DFT results

Task: estimate the B3LYP result for MnAg2SiS4 (space group I-42m, No. 121) (120° magnetic spiral).
Answer: net spin moment 0.01 μB/atom

Task: estimate the HSE06 result for intermetallic MnRh2Ga4 (space group P4/mmm, No. 123).
Answer: net spin moment 0.00 μB/atom

Q: What does TM give for silver rhenium fluoride (Ag3ReF7) (space group Cm, No. 8)?
A: The net spin moment is 0.27 μB/atom.

Q: What does r2SCAN+rVV10 give for intermetallic NiFe (space group R-3m, No. 166)?
A: The net spin moment is 1.75 μB/atom.
When Fe0.5Ni0.5 (alloy, Fm-3m) is measured, the saturation moment per atom is 1.56 μB (single crystal, 300 K, disordered, volume magnetization).

Q: What does LDA give for manganese iron arsenide (Mn2FeAs) (space group F-43m, No. 216) (+3% (110) biaxial strain)?
A: The net spin moment is 0.75 μB/atom.

Task: estimate the vdW-DF-cx result for cesium potassium rhodium oxide (CsK2RhO2) (space group I4/mmm, No. 139).
Answer: net spin moment 0.33 μB/atom

Q: What does PBEsol give for Ta3VMn4Co8 (space group Pm-3m) (+1.5% biaxial strain in the (111) plane)?
A: The net spin moment is 1.45 μB/atom.

Q: What does PBEsol give for Sc3TiO (space group Pm-3m) (on the lattice of Sc3SnO)?
A: The net spin moment is 0.38 μB/atom.

Q: What does PBEsol+SOC give for titanium cobalt phosphide (TiCo2P2) (space group I4/mmm, No. 139) (cell parameters taken from ZrCo2P2)?
A: The net spin moment is 0.21 μB/atom.

Task: estimate the r²SCAN result for intermetallic CrHfPt6 (space group P4/mmm, No. 123).
Answer: net spin moment 0.43 μB/atom

Q: What does HSE12s give for MnFe2CoNi (space group Fmm2) (+2% uniaxial strain along [010], other dimensions held)?
A: The net spin moment is 2.50 μB/atom.

Q: What does LDA (VWN) give for erbium aluminum silicide (ErAlSi2) (space group P-3m1, No. 164)?
A: The net spin moment is 0.59 μB/atom.

Task: estimate the PBEsol result for CePt2Zn3 (space group P6/mmm) (-2% biaxial strain in the (0001) plane).
Answer: net spin moment 0.05 μB/atom

Task: estimate the LDA result for intermetallic Fe4Co2PdNi (space group P4mm, No. 99) (at p = 4 GPa).
Answer: net spin moment 1.88 μB/atom

Q: What does WC give for Fe2WCSn (space group P4/mmm, No. 123)?
A: The net spin moment is 0.71 μB/atom.

Q: What does HSE06 give for MoSn2S4Se2 (space group C2/m)?
A: The net spin moment is 0.22 μB/atom.

Q: What does r²SCAN give for intermetallic Co3RuAg6Cu6 (space group Pm, No. 6) (uniaxially strained by -0.5% along [100])?
A: The net spin moment is 0.42 μB/atom.

Task: estimate the r²SCAN result for intermetallic LaYMnRh2 (space group Imm2, No. 44).
Answer: net spin moment 0.83 μB/atom

Q: What does AM05 give for intermetallic Fe6PtNi (space group P4/mmm, No. 123) (P4/mmm ordering, 67% unlike pairs)?
A: The net spin moment is 2.14 μB/atom.

Task: estimate the r2SCAN+rVV10 result for manganese(II) selenide (space group P-3m1, No. 164) (+2% (0001) biaxial strain, out-of-plane dimension fixed).
Answer: net spin moment 0.00 μB/atom

Task: estimate the r²SCAN result for Zr8V3CrIr4 (space group Pm-3m).
Answer: net spin moment 0.42 μB/atom

Q: What does r²SCAN give for vanadium monotelluride (space group Cmcm, No. 63) (uniaxially strained by +2.4% along [100])?
A: The net spin moment is 0.00 μB/atom.

Task: estimate the r²SCAN result for magnesium indium iron chloride (MgInFeCl6) (space group P312, No. 149).
Answer: net spin moment 0.45 μB/atom

Task: estimate the PBEsol result for LaCoBi2 (space group P4/nmm).
Answer: net spin moment 0.24 μB/atom